formula	space group	case	method	calculated band gap [eV]
BeZn$_4$S$_4$Te	R3m, no. 160	-	HSE06 hybrid DFT	1.16
YHfGe	P4/nmm, no. 129	-	HSE06 hybrid DFT	0.00
GeSb$_2$S$_4$	R$\bar{3}$m, no. 166	biaxially strained by -2% in the (0001) plane	rVV10	0.50
CsK$_2$Br$_3$	Immm, no. 71	at 4 GPa	revM06	7.19
HfPt$_3$S$_8$	P$\bar{3}$m1, no. 164	biaxially strained by +1.5% in the (0001) plane	SG4	0.28
YCu3Al2	Cmmm	-	DFT (PBEsol)	0.00
NbW$_3$Si$_8$	Pmmm, no. 47	-	r2SCAN meta-GGA	0.00
ZrSnS3Se	P3m1	-	HSE06 hybrid DFT	1.41
KAlO$_2$	Pna2$_1$, no. 33	-	HISS	6.63
TiTaSi$_2$	Pmc2$_1$, no. 26	-	optB86b-vdW	0.00
Sc$_2$HfCu	P4/mmm, no. 123	uniaxially strained by -0.5% along [001]	BEEF-vdW	0.00
LaMg2Zn2	I4/mmm	on the lattice of SrMg2Zn2	HSE06 hybrid DFT	0.00